First-principles data

Q: What does AM05 give for Bi6AuPd3Sb2 in R-3?
A: The near-Fermi-level density of states (DOS, window half-width ≈ 0.4 eV) is 0.454 states/eV per atom.